First-principles data

Be substituting for Si in CrB-type ScSi (Cmcm) (5% Be) was studied in r²SCAN, where its near-Fermi-level density of states (DOS, window half-width ≈ 0.4 eV) equals 0.502 states/eV per atom.
A niobium-on-scandium substitution in Ga₂LaSc₂ (I4/mmm) (substituted fraction x = 1/10) was studied in optB88-vdW (remark: doubtful: it includes the strain energy of another functional's geometry), where its substitution energy equals 0.7 eV.
Within PBEsol, a silicon-on-indium substitution in Ba₂Ge₃InZn₄ (P-4m2) (substituted fraction x = 1/4) is found to have a substitution energy of 0.1 eV.
Within r²SCAN+SOC, a lanthanum-on-zirconium substitution in zirconium monosulfide (P4/nmm) (substituted fraction x = 1/16) is found to have a substitution energy of -0.5 eV.
HfPtS₈TiZr (P2/m) was studied in MACE-MPA-0+D3(BJ) (machine-learned potential), where its E_form equals -1.2 eV per atom.
Within r²SCAN, a (001)-oriented surface of AgAs₂ (P2₁/c) (11.5-Å-thick slab) (remark: doubtful: it includes the strain energy of another functional's geometry) is found to have a surface energy γ of 0.8 J m-2.
Within MS0, a gold-on-magnesium substitution (next to 4 Ag and 2 Mg) in Ag₂Mg₃Sr₂ (C2/m) (substituted fraction x = 1/12) is found to have a near-Fermi-level density of states (DOS, window half-width ≈ 0.4 eV) of 0.512 states/eV per atom.
A (11-20)-oriented surface of AcCuF₆ (R-3m) (10.7-Å-thick slab) was studied in HSE12, where its theoretical band gap equals 3.8 eV.
A neutral In vacancy (site 4 of 6) in In6GaPAs6 (P1) (42-atom cell, from the pure elements) was studied in LDA (remark: doubtful: it includes the strain energy of another functional's geometry), where its formation energy E_f equals 3.7 eV.
CdHg₆S₂SeTe₄ (Cm) was studied in PBEsol, where its polycrystalline shear modulus in the Voigt-Reuss-Hill approximation equals 14.44 GPa, its E_VRH equals 39.28 GPa, its maximum phonon frequency at Γ (simulation cell) equals 257.6 cm^-1, its mixing enthalpy with respect to Imm2 CdHg₆SeTe₆ and Imm2 CdHg₆SeS₆ equals 10.10 meV per atom, its Poisson's ratio (Hill) equals 0.360 and its polycrystalline longitudinal sound velocity equals 2.945 km s⁻¹.
A (100)-oriented surface of orthorhombic beryllium silicon nitride (Pna2₁) (7.5-Å-thick slab) was studied in PBEsol, where its EA equals 3.4 eV.
A (10-10) film of LuAgSn (about 8 Å thick, with Au for the outermost Ag) was studied in r²SCAN, where its work function equals 4.8 eV.
A (100)-oriented surface of Ba₂O₅RbTa (Immm) (8.1-Å-thick slab) was studied in MACE-MPA-0 (machine-learned potential), where its surface energy γ equals 0.5 J m-2.
Within HSE06+D3, a nanosheet of aluminium trichloride (R-3) (2 ML) is found to have a VBM depth below vacuum of 8.9 eV.
A (101)-oriented surface of Rh₂V₃ (I4/mmm) (8.6-Å-thick slab) was studied in r²SCAN, where its work function equals 4.4 eV.
Within r²SCAN+rVV10, a neutral nickel vacancy in IrNi₃Sc₂ (R-3m) (periodic cell with 24 atoms) is found to have a near-Fermi-level density of states (DOS, window half-width ≈ 0.4 eV) of 0.854 states/eV per atom.
Pb substituting for Si (6-fold site) in Sc2ZrNi4Si4 (Immm) (1 in 16) was studied in r²SCAN, where its a-axis lattice constant equals 3.859 angstrom, its lattice constant b equals 6.442 angstrom, its cell parameter along the c axis equals 12.70 angstrom, its mean distance between the dopant and its 6 nearest neighbours equals 2.571 angstrom and its change in cell volume per atom equals 2.297 %.
Cu₄InLa (F-43m) was studied in PET-OMat-S (machine-learned potential), where its polycrystalline shear modulus in the Voigt-Reuss-Hill approximation equals 34.83 GPa, its E_VRH equals 91.80 GPa, its C11 equals 117.4 GPa, its C12 equals 67.25 GPa, its C44 equals 43.40 GPa and its Poisson's ratio (Hill) equals 0.318.
Y4Ni2AlGa (P4/mmm) was studied in r²SCAN, where its a-axis lattice constant equals 3.449 angstrom, its cell parameter along the c axis equals 7.124 angstrom, its density equals 5.582 g/cm^3, its mean distance to the closest neighbouring atom equals 2.979 angstrom, its Ga–neighbour distance averaged over the 14 closest atoms equals 3.271 angstrom and its Al–neighbour distance averaged over the 14 closest atoms equals 3.271 angstrom.
Neutral antisite aluminum on the yttrium sublattice in ordered YGa₁.₅Al₁.₅ (Pmmm) (periodic cell with 32 atoms) was studied in HSE06, where its near-Fermi-level density of states (DOS, window half-width ≈ 0.4 eV) equals 0.314 states/eV per atom.
Ca2AlGeAs (P21/m) was studied in r²SCAN, where its E_form equals -0.9 eV per atom.
Within r²SCAN+rVV10, neutral antisite niobium on the silicon sublattice in Fe₄Nb₅Si₄ (I4/m) (periodic cell with 26 atoms) is found to have a near-Fermi-level density of states (DOS, window half-width ≈ 0.4 eV) of 0.705 states/eV per atom.
Within HSE06, a thin (11-20)-oriented layer of Ni₂PdPt (roughly 8 Å in thickness, outermost Pd sites occupied by Co) is found to have a work function of 4.4 eV.
Within OFR2, a niobium-on-titanium substitution (12-fold site) in AsTi₂ (P31m) (substituted fraction x = 1/18) (remark: doubtful: it includes the strain energy of another functional's geometry) is found to have a substitution energy of 0.8 eV.
Within r²SCAN, a neutral nitrogen interstitial defect in Al₃La₂Pt (R-3m) (periodic cell with 24 atoms) is found to have a near-Fermi-level density of states (DOS, window half-width ≈ 0.4 eV) of 0.502 states/eV per atom.
A sheet of CdI2-type CaI2 (P-3m1) (2 layers) was studied in rVV10, where its theoretical direct band gap equals 4.093 eV.
Within PBEsol, a neutral carbon vacancy in silver potassium carbonate (Pcca) (periodic cell with 24 atoms) (remark: doubtful: two programs disagree under PBEsol) is found to have a maximum atom-resolved spin moment of 0.905 μB.
The (11-20) surface of Ba3Au (R-3m) (13.8 Å film) was studied in r²SCAN, where its near-Fermi-level density of states (DOS, window half-width ≈ 0.2 eV) equals 1.218 states/eV per atom.
Within PBEsol, a tungsten-on-niobium substitution in CN₂NbTa₂ (P3m1) (substituted fraction x = 1/4) is found to have a substitution energy of 0.5 eV.
Within HSE06, an antimony-on-tin substitution in AlSc₆Sn (P4/mmm) (substituted fraction x = 1/4) (remark: doubtful: it includes the strain energy of another functional's geometry) is found to have a substitution energy of -0.2 eV.
Within HISS, Sb substituting for Se in a sheet of BiSeBr (1 in 12) (remark: doubtful: differences from other cells or methods may come from unequal k-meshes, smearings or other settings) is found to have a theoretical largest energy gap near the Fermi level of 1.712 eV and a theoretical energy gap between occupied and unoccupied states of 0.429 eV.
Within r²SCAN, a (11-20)-oriented surface of ordered Ba₀.₅Ca₀.₅AuAs (P-3m1) (4.5-Å-thick slab) is found to have a theoretical band gap of 0.8 eV.